Simulation summary

* rhombohedral cesium germanium tribromide, gap: G0W0, wavelength: 1550, thickness: 500: an independent-particle absorption spectrum (r2SCAN+rVV10, shifted to G0W0's gap) theoretical blueshift of the optical absorption onset from the electronic band gap 0.08 eV, real refractive index (1550 nm) 2.17, optical anisotropy Δn (1550 nm) 0.021
* monoclinic NbOBrCl (#5), gap: HSE06, wavelength: 589, thickness: 500: an independent-particle absorption spectrum (r2SCAN+rVV10, shifted to HSE06's gap) theoretical blueshift of the optical absorption onset from the electronic band gap 0.27 eV, optical absorption coefficient α at 589 nm 1.20 per μm, theoretical maximum solar cell efficiency for a film 500 nm thick 12.7 %, real refractive index (589 nm) 2.53, optical anisotropy Δn (589 nm) 0.688
* AgLaOTe (P4/nmm), gap: HSE06, wavelength: 589, thickness: 500: an independent-particle absorption spectrum (PBE, shifted to HSE06's gap) theoretical blueshift of the optical absorption onset from the electronic band gap 0.04 eV, polarization-dependent absorption edge shift 0.63 eV, optical absorption coefficient α at 589 nm 0.00 per μm, theoretical maximum solar cell efficiency for a film 500 nm thick 13.5 %
* trigonal Tl2TiF6 (#164), gap: HSE06, wavelength: 225, thickness: 500: an independent-particle absorption spectrum (r2SCAN+rVV10, shifted to HSE06's gap) theoretical blueshift of the optical absorption onset from the electronic band gap 0.13 eV, polarization-dependent absorption edge shift 0.02 eV, optical absorption coefficient α at 225 nm 13.77 per μm, theoretical maximum solar cell efficiency for a film 500 nm thick 0.0 %, real refractive index (225 nm) 1.89, optical anisotropy Δn (225 nm) 0.272
* α-bismuth(III) telluride, gap: own, wavelength: 589, thickness: 500: r2SCAN+D3 theoretical blueshift of the optical absorption onset from the electronic band gap 0.24 eV, theoretical E_P at the smallest direct gap 0.52 eV, polarization-dependent absorption edge shift 0.02 eV, optical absorption coefficient α at 589 nm 100.34 per μm, theoretical maximum solar cell efficiency for a film 500 nm thick 20.7 %
* monoclinic BaWO2F4 (#8), gap: HSE06, wavelength: 589, thickness: 500: an independent-particle absorption spectrum (r2SCAN, shifted to HSE06's gap) theoretical blueshift of the optical absorption onset from the electronic band gap 0.19 eV, real refractive index (589 nm) 1.74, optical anisotropy Δn (589 nm) 0.209
* trigonal lithium hexafluorozirconate, gap: HSE06, wavelength: 410, thickness: 500: an independent-particle absorption spectrum (r2SCAN, shifted to HSE06's gap) theoretical blueshift of the optical absorption onset from the electronic band gap 0.09 eV, polarization-dependent absorption edge shift 0.04 eV, optical absorption coefficient α at 410 nm 0.00 per μm, theoretical maximum solar cell efficiency for a film 500 nm thick 0.0 %, Abbe coefficient 83.6
* Zn3Al4Zr3N10 (R3m), gap: HSE06, wavelength: 589, thickness: 500: an independent-particle absorption spectrum (r2SCAN, shifted to HSE06's gap) theoretical blueshift of the optical absorption onset from the electronic band gap 1.08 eV, real refractive index (589 nm) 2.56, optical anisotropy Δn (589 nm) 0.092
* orthorhombic ReTc5Sn2As12 (#36), gap: HSE06, wavelength: 2000, thickness: 500: an independent-particle absorption spectrum (r2SCAN+rVV10, shifted to HSE06's gap) theoretical blueshift of the optical absorption onset from the electronic band gap 0.22 eV, real refractive index (2000 nm) 4.84, optical anisotropy Δn (2000 nm) 0.021
* tetragonal InGaTe5 (#82), gap: own, wavelength: 589, thickness: 500: r2SCAN+rVV10 theoretical blueshift of the optical absorption onset from the electronic band gap 0.08 eV, theoretical E_P at the smallest direct gap 1.17 eV, polarization-dependent absorption edge shift 0.37 eV, optical absorption coefficient α at 589 nm 43.98 per μm, theoretical maximum solar cell efficiency for a film 500 nm thick 30.1 %
* trigonal Li2TiBr6 (#162), gap: HSE06, wavelength: 589, thickness: 500: an independent-particle absorption spectrum (r2SCAN+rVV10, shifted to HSE06's gap) theoretical blueshift of the optical absorption onset from the electronic band gap 0.03 eV, polarization-dependent absorption edge shift 0.12 eV, optical absorption coefficient α at 589 nm 0.00 per μm, theoretical maximum solar cell efficiency for a film 500 nm thick 10.0 %, real refractive index (589 nm) 2.40, optical anisotropy Δn (589 nm) 0.014
* NbOF2 (C2), gap: HSE06, wavelength: 589, thickness: 500: an independent-particle absorption spectrum (r2SCAN, shifted to HSE06's gap) theoretical blueshift of the optical absorption onset from the electronic band gap 0.09 eV, real refractive index (589 nm) 2.17, optical anisotropy Δn (589 nm) 0.891
* orthorhombic CsLuF4 (#63), gap: HSE06, wavelength: 589, thickness: 500: an independent-particle absorption spectrum (r2SCAN, shifted to HSE06's gap) theoretical blueshift of the optical absorption onset from the electronic band gap 0.23 eV, polarization-dependent absorption edge shift 0.05 eV, optical absorption coefficient α at 589 nm 0.00 per μm, theoretical maximum solar cell efficiency for a film 500 nm thick 0.0 %, real refractive index (589 nm) 1.45, optical anisotropy Δn (589 nm) 0.015
* monoclinic Ba2ZnO2Br2 (#12), gap: HSE06, wavelength: 589, thickness: 500: an independent-particle absorption spectrum (r2SCAN+rVV10, shifted to HSE06's gap) theoretical blueshift of the optical absorption onset from the electronic band gap 0.08 eV, real refractive index (589 nm) 1.92, optical anisotropy Δn (589 nm) 0.028
* trigonal CaLa2GeBr4 (#164), gap: G0W0, wavelength: 1064, thickness: 500: an independent-particle absorption spectrum (r2SCAN+rVV10, shifted to G0W0's gap) theoretical blueshift of the optical absorption onset from the electronic band gap 0.11 eV, polarization-dependent absorption edge shift 0.42 eV, optical absorption coefficient α at 1064 nm 13.98 per μm, theoretical maximum solar cell efficiency for a film 500 nm thick 24.0 %, real refractive index (1064 nm) 2.53, optical anisotropy Δn (1064 nm) 0.090
* SrCaTi2O6 (Pmc21), gap: HSE06, wavelength: 589, thickness: 500: an independent-particle absorption spectrum (r2SCAN+rVV10, shifted to HSE06's gap) theoretical blueshift of the optical absorption onset from the electronic band gap 0.22 eV, real refractive index (589 nm) 2.29, optical anisotropy Δn (589 nm) 0.023
* tetragonal CsInTe2 (#140), gap: HSE06, wavelength: 589, thickness: 500: an independent-particle absorption spectrum (r2SCAN+rVV10, shifted to HSE06's gap) theoretical blueshift of the optical absorption onset from the electronic band gap 0.80 eV, polarization-dependent absorption edge shift 0.09 eV
* AlGeSe (R-3m), gap: own, wavelength: 589, thickness: 500: r2SCAN theoretical blueshift of the optical absorption onset from the electronic band gap 0.58 eV, theoretical E_P at the smallest direct gap 1.59 eV, polarization-dependent absorption edge shift 0.57 eV, optical absorption coefficient α at 589 nm 1.57 per μm, theoretical maximum solar cell efficiency for a film 500 nm thick 20.2 %
* monoclinic Zn2B2O5 (#8), gap: HSE06, wavelength: 589, thickness: 500: an independent-particle absorption spectrum (r2SCAN+rVV10, shifted to HSE06's gap) theoretical blueshift of the optical absorption onset from the electronic band gap 0.35 eV, polarization-dependent absorption edge shift 0.97 eV, optical absorption coefficient α at 589 nm 0.00 per μm, theoretical maximum solar cell efficiency for a film 500 nm thick 0.0 %, real refractive index (589 nm) 1.69, optical anisotropy Δn (589 nm) 0.081
* tetragonal SrSnSeS (#99), gap: own, wavelength: 589, thickness: 500: an independent-particle absorption spectrum (r2SCAN, shifted to r2SCAN+rVV10's gap) theoretical blueshift of the optical absorption onset from the electronic band gap 0.15 eV, polarization-dependent absorption edge shift 0.61 eV, optical absorption coefficient α at 589 nm 48.19 per μm, theoretical maximum solar cell efficiency for a film 500 nm thick 0.8 %, real refractive index (589 nm) 3.46, optical anisotropy Δn (589 nm) 0.563
* tetragonal barium peroxide (#139), gap: HSE06, wavelength: 589, thickness: 500: an independent-particle absorption spectrum (r2SCAN+rVV10, shifted to HSE06's gap) theoretical blueshift of the optical absorption onset from the electronic band gap 1.53 eV, real refractive index (589 nm) 1.85, optical anisotropy Δn (589 nm) 0.144; vs measured: refractive index = 1.85 (at 589 nm, greatest principal value)
* Ba2MgMoO6 (Fm-3m), gap: G0W0, wavelength: 589, thickness: 500: an independent-particle absorption spectrum (r2SCAN, shifted to G0W0's gap) theoretical blueshift of the optical absorption onset from the electronic band gap 0.31 eV, real refractive index (589 nm) 2.23, optical anisotropy Δn (589 nm) 0.000
* monoclinic Cu2Ga3Se4Br3 (#6), gap: HSE06, wavelength: 589, thickness: 500: an independent-particle absorption spectrum (r2SCAN+D4, shifted to HSE06's gap) theoretical blueshift of the optical absorption onset from the electronic band gap 0.15 eV, polarization-dependent absorption edge shift 0.68 eV, optical absorption coefficient α at 589 nm 1.34 per μm, theoretical maximum solar cell efficiency for a film 500 nm thick 21.4 %, real refractive index (589 nm) 2.45, optical anisotropy Δn (589 nm) 0.266
* tetragonal Rb2Br3ClF2 (#107), gap: HSE06, wavelength: 589, thickness: 500: an independent-particle absorption spectrum (r2SCAN, shifted to HSE06's gap) theoretical blueshift of the optical absorption onset from the electronic band gap 1.37 eV, polarization-dependent absorption edge shift 1.32 eV, optical absorption coefficient α at 589 nm 0.00 per μm, theoretical maximum solar cell efficiency for a film 500 nm thick 0.4 %, real refractive index (589 nm) 1.82, optical anisotropy Δn (589 nm) 0.789
* cubic B3AsSe6 (#205), gap: HSE06, wavelength: 589, thickness: 500: an independent-particle absorption spectrum (r2SCAN, shifted to HSE06's gap) theoretical blueshift of the optical absorption onset from the electronic band gap 0.18 eV, real refractive index (589 nm) 2.34, optical anisotropy Δn (589 nm) 0.000
* monoclinic cesium dibromochloride (#10), gap: HSE06, wavelength: 589, thickness: 500: an independent-particle absorption spectrum (r2SCAN+rVV10, shifted to HSE06's gap) theoretical blueshift of the optical absorption onset from the electronic band gap 0.22 eV, real refractive index (589 nm) 2.23, optical anisotropy Δn (589 nm) 0.968
* orthorhombic KSiBO4 (#33), gap: HSE06, wavelength: 589, thickness: 500: an independent-particle absorption spectrum (r2SCAN, shifted to HSE06's gap) theoretical blueshift of the optical absorption onset from the electronic band gap 1.25 eV, real refractive index (589 nm) 1.58, optical anisotropy Δn (589 nm) 0.011
* rhombohedral LiInHfBr6 (#146), gap: HSE06, wavelength: 589, thickness: 500: an independent-particle absorption spectrum (r2SCAN, shifted to HSE06's gap) theoretical blueshift of the optical absorption onset from the electronic band gap 0.14 eV, polarization-dependent absorption edge shift 0.00 eV, optical absorption coefficient α at 589 nm 0.00 per μm, theoretical maximum solar cell efficiency for a film 500 nm thick 1.2 %, real refractive index (589 nm) 2.10, optical anisotropy Δn (589 nm) 0.128
* orthorhombic Na2SnI4 (#69), gap: HSE06, wavelength: 589, thickness: 500: an independent-particle absorption spectrum (r2SCAN, shifted to HSE06's gap) theoretical blueshift of the optical absorption onset from the electronic band gap 0.17 eV, real refractive index (589 nm) 2.49, optical anisotropy Δn (589 nm) 0.294
* tetragonal CsAuCl3 perovskite (#139), gap: HSE06, wavelength: 589, thickness: 30: an independent-particle absorption spectrum (r2SCAN, shifted to HSE06's gap) theoretical blueshift of the optical absorption onset from the electronic band gap 0.03 eV, polarization-dependent absorption edge shift 0.79 eV
* K3AuPo2 (R-3c), gap: own, wavelength: 589, thickness: 500: r2SCAN+rVV10 theoretical blueshift of the optical absorption onset from the electronic band gap 0.39 eV, theoretical E_P at the smallest direct gap 0.00 eV, polarization-dependent absorption edge shift 0.31 eV, optical absorption coefficient α at 589 nm 0.01 per μm, theoretical maximum solar cell efficiency for a film 500 nm thick 14.4 %, real refractive index (589 nm) 2.79
* kesterite CZGSe, gap: HSE06, wavelength: 954, thickness: 500: an independent-particle absorption spectrum (r2SCAN, shifted to HSE06's gap) theoretical blueshift of the optical absorption onset from the electronic band gap 0.07 eV, polarization-dependent absorption edge shift 0.08 eV, optical absorption coefficient α at 954 nm 3.51 per μm, theoretical maximum solar cell efficiency for a film 500 nm thick 30.5 %